Within rev-vdW-DF2//r²SCAN+rVV10, the reaction O-H* + SnCl4 → O-SnCl3* + HCl (first ligand exchange) on (101) surface of α-cristobalite SiO2 with 4.9 Q³ silanols per nm² (1.63 nm² supercell) (remark: r2SCAN+rVV10 missed its lab check on barriers) is found to have an activation barrier (from the adsorbed state) of 0.84 eV, a transition-state energy (relative to the separated reactants) of 0.30 eV, a reverse barrier (from the adsorbed products) of 0.31 eV and an overall barrier (largest rise from any state to a later one, desorption included) of 0.91 eV.